{"formula": "ordered YAs0.5Sb0.5", "sg": "#194", "xc": "DFT-PBEsol", "lowest optical phonon at the zone centre (negative if imaginary) [cm⁻¹]": 71.23}
{"formula": "TiTaPtAl3", "sg": "Amm2", "xc": "PET-OMAD-S (machine-learned potential)", "lowest optical phonon at the zone centre (negative if imaginary) [cm⁻¹]": 85.28}
{"formula": "ordered TiNiGe0.5Si0.5", "sg": "#26", "xc": "MACE-MPA-0 (machine-learned potential)", "lowest optical phonon at the zone centre (negative if imaginary) [cm⁻¹]": 99.09}
{"formula": "Cd3ZnS3Te", "sg": "Cm", "xc": "PET-MAD-S 1.6 (machine-learned potential)", "lowest optical phonon at the zone centre (negative if imaginary) [cm⁻¹]": 35.77}
{"formula": "YLi2RbCl6", "sg": "#148", "xc": "MACE-MPA-0 (machine-learned potential)", "lowest optical phonon at the zone centre (negative if imaginary) [cm⁻¹]": 43.77}
{"formula": "Al3NiNb2", "sg": "#194", "xc": "PET-OMat-S (machine-learned potential)", "lowest optical phonon at the zone centre (negative if imaginary) [cm⁻¹]": 130.6}
{"formula": "Ti2WRh", "sg": "P4/mmm", "xc": "DFT-PBEsol", "lowest optical phonon at the zone centre (negative if imaginary) [cm⁻¹]": 132.3}
{"formula": "CdZn3S2Te2", "sg": "P3m1", "xc": "DFT-PBEsol", "lowest optical phonon at the zone centre (negative if imaginary) [cm⁻¹]": 33.37}
{"formula": "SrPtZn", "sg": "Pnma", "xc": "DFT-PBEsol", "lowest optical phonon at the zone centre (negative if imaginary) [cm⁻¹]": 51.17}
{"formula": "Ti6C5", "sg": "#12", "xc": "PET-OMat-S (machine-learned potential)", "lowest optical phonon at the zone centre (negative if imaginary) [cm⁻¹]": 259.9}
{"formula": "Zr3PdZn2", "sg": "P4/mmm", "xc": "DFT-PBEsol", "lowest optical phonon at the zone centre (negative if imaginary) [cm⁻¹]": 82.51}
{"formula": "AlZn2AgLa4", "sg": "#166", "xc": "PET-MAD-S 1.6 (machine-learned potential)", "lowest optical phonon at the zone centre (negative if imaginary) [cm⁻¹]": 50.04}
{"formula": "Al6RhIr5", "sg": "#65", "xc": "DFT-PBEsol", "lowest optical phonon at the zone centre (negative if imaginary) [cm⁻¹]": 110.7}
{"formula": "AgMoZr6", "sg": "#12", "xc": "PET-OMat-S (machine-learned potential)", "lowest optical phonon at the zone centre (negative if imaginary) [cm⁻¹]": 100.7}
{"formula": "In6TeS3Se2", "sg": "#8", "xc": "PET-OMAD-S+D3(BJ) (machine-learned potential)", "lowest optical phonon at the zone centre (negative if imaginary) [cm⁻¹]": 34.71}
{"formula": "LiCaAs", "sg": "P4/nmm", "xc": "MACE-MPA-0+D3(BJ) (machine-learned potential)", "lowest optical phonon at the zone centre (negative if imaginary) [cm⁻¹]": 100.6}
{"formula": "SnNi2Sb", "sg": "#57", "xc": "PET-OMat-S (machine-learned potential)", "lowest optical phonon at the zone centre (negative if imaginary) [cm⁻¹]": 71.51}
{"formula": "GaRu5Ti4", "sg": "#123", "xc": "PET-OMat-S (machine-learned potential)", "lowest optical phonon at the zone centre (negative if imaginary) [cm⁻¹]": 66.38}
{"formula": "WTa2Si2", "sg": "#127", "xc": "MACE-MPA-0 (machine-learned potential)", "lowest optical phonon at the zone centre (negative if imaginary) [cm⁻¹]": 90.39}
{"formula": "Al5CuCo", "sg": "#160", "xc": "MACE-MPA-0 (machine-learned potential)", "lowest optical phonon at the zone centre (negative if imaginary) [cm⁻¹]": 52.34}
{"formula": "BiKSTe", "sg": "#160", "xc": "PET-OMAD-S (machine-learned potential)", "lowest optical phonon at the zone centre (negative if imaginary) [cm⁻¹]": 69.13}
{"formula": "Co4Pt2Cu", "sg": "R-3m", "xc": "PET-OMat-S (machine-learned potential)", "lowest optical phonon at the zone centre (negative if imaginary) [cm⁻¹]": 43.05}
{"formula": "Ti6C5O", "sg": "#12", "xc": "DFT-PBEsol", "lowest optical phonon at the zone centre (negative if imaginary) [cm⁻¹]": 245.7}
{"formula": "WGaInO6", "sg": "#113", "xc": "PET-OMat-S (machine-learned potential)", "lowest optical phonon at the zone centre (negative if imaginary) [cm⁻¹]": 68.71}